Simulation summary

[AM05] Co4Fe3 (101) [I4/mmm], 8.3 Å thin film: density of states within about 0.2 eV of the Fermi level = 0.875 states/eV per atom, spin polarisation near the Fermi level = -63.71 %, largest spin moment on one atom = 3.040 μB
[PBEsol+DMFT] CsMoO6Te (11-20) [P312], 5.4 Å thin film: largest lasting moment of a d shell in the paramagnet = 0.260 μB, largest instantaneous moment of a d shell = 1.603 μB, mass enhancement of the quasiparticles = 1.416
[MACE-MPA-0 (machine-learned potential)] CHfSbZr [P-3m1]: bulk modulus = 166 GPa
[HISS] RbKNaSb [F-43m]: theoretical band gap = 1.56 eV
[HSE06] Cu2O3Sr [Cmmm], Co substitutional on Cu, 25% Co substitution: net spin moment of the cell = 2 μB, largest spin moment on one atom = 2.575 μB
[r²SCAN+SOC] AgF6Te (001) [Fm-3m], 8.6 Å thin film: density of states within about 0.2 eV of the Fermi level = 0.296 states/eV per atom
[MGGAC] CN5Ta5W [Pm]: density of states within about 0.4 eV of the Fermi level = 0.135 states/eV per atom
[GGA-PBEsol] Co2FeNi (110) [P4mm], 7.0 Å thin film: work function = 4.78 eV
[BEEF-vdW] Cu6NbSe8Ta [I-4m2], Sb substitutional on Se (next to 3 Cu and 1 Ta), site fraction 1/16 (remark: doubtful): net spin moment of the cell = 0.200 μB, largest spin moment on one atom = 0.022 μB
[r²SCAN+SOC] C15 TaV2, In substitutional on Ta, site fraction 1/8: density of states within about 0.4 eV of the Fermi level = 1.019 states/eV per atom
[r²SCAN-L] Al2Au3NiZr2 [P3m1], neutral vacancy on the Zr sublattice (next to 6 Al, 7 Au and 1 Ni), cell size N_atoms = 32: density of states within about 0.4 eV of the Fermi level = 0.487 states/eV per atom
[PBEsol+DMFT] FeNiPdPt (11-20) [R3m], 4.0 Å thin film: largest lasting moment of a d shell in the paramagnet = 2.912 μB, largest instantaneous moment of a d shell = 3.026 μB
[r²SCAN] Ga3HfZn3 [R-3m], Ni substitutional on Zn, 8.33% Ni substitution: lattice constant a = 5.504 Å, lattice constant c = 14.07 Å, mean distance from the doped site to its 10 nearest neighbours = 2.694 Å, change in volume per atom = -0.727 %
[GGA-PBEsol] Ga2MoTi3 (100) [Cmmm], 4.3 Å thin film: density of states within about 0.2 eV of the Fermi level = 1.315 states/eV per atom
[optB88-vdW] MoP4TaW2 (11-20) [P-6m2], 8.1 Å thin film (remark: doubtful: it includes the strain energy of another functional's geometry): surface energy = 2.61 J/m²
[r²SCAN] Al2B2Mn3 [Cmmm]: density of states within about 0.4 eV of the Fermi level = 0.401 states/eV per atom, spin polarisation near the Fermi level = -8.45 %, largest spin moment on one atom = 2.951 μB
[HSE06] silicon dioxide [Fd-3m] (remark: doubtful): hole mass (harmonic mean over directions) = 1.473 m_e
[MS1] AlCuIr [I4mm]: density of states within about 0.4 eV of the Fermi level = 0.352 states/eV per atom
[MN15-L] S2Se2TaW [R3m], As substitutional on S (next to 3 W), 25% As substitution: density of states within about 0.4 eV of the Fermi level = 0.522 states/eV per atom
[HSE06] GePt10Sc2Si [I4/mmm] (remark: doubtful: it includes the strain energy of another functional's geometry): energy of mixing from ScPt5Si and ScPt5Ge in the P4/mmm structure = 3.655 meV/atom
[r²SCAN+rVV10] CaCsH4Rb [Cmcm]: theoretical band gap = 3.50 eV
[RS-DDH] Ba2MgO3 [C2/c], S substitutional on O (site 1 of 4), site fraction 1/12: theoretical widest gap near the Fermi level = 5.563 eV, theoretical gap between filled and empty levels = 5.563 eV
[GGA-PBEsol] As3Ga8P5 [P3m1], neutral P antisite on the Ga site (site 3 of 8), 48 atoms per supercell, pure elements as reference: defect formation energy = 2.38 eV
[GGA-PBEsol] Cu2FeSc8 (110) [C2/m], 4.5 Å thin film: work function = 3.03 eV
[HISS] SrGeF6 [Fm-3m], (110) surface, 14.9 Å film: ionization potential = 10.45 eV
[vdW-DF-cx] IrNi3Si4Zr2 [P-4m2], Ta substitutional on Zr, site fraction 1/8 (remark: doubtful: it includes the strain energy of another functional's geometry): substitution energy = 1.92 eV
[HSE06] Tl2Pd3Se4 [Fmmm], (001) surface, 12.0 Å film: electron affinity = 3.73 eV
[HSE06] Al3AsGaSb3 (11-20) [P3m1], 10.7 Å thin film: ionization potential = 5.35 eV
[r²SCAN] Al5CoPd4 (101) [P4/mmm], 5.8 Å thin film (remark: doubtful): work function = 4.20 eV
[PET-OMAD-S (machine-learned potential)] SiTc [P2_13], Pb substitutional on Si, site fraction 1/16: substitution energy = 3.80 eV
[GGA-PBEsol] YNiAl3 [Pnma], (001) surface, 21.1 Å film: surface energy = 1.85 J/m²
[GGA-PBEsol] copper indium ditelluride [I-42d], Sb substitutional on In, site fraction 1/8: substitution energy = 1.46 eV